Computed values

ωB97M-V//ωB97X-D3(BJ) run on gaseous Zr(NMe2)2, name: bis(dimethylamido)zirconium (remark: a ground state's spin is unsure; spin-contaminated) finished: vacated-MO fraction outside the free atoms' occupied AO shells (vertical ionization) = 5 %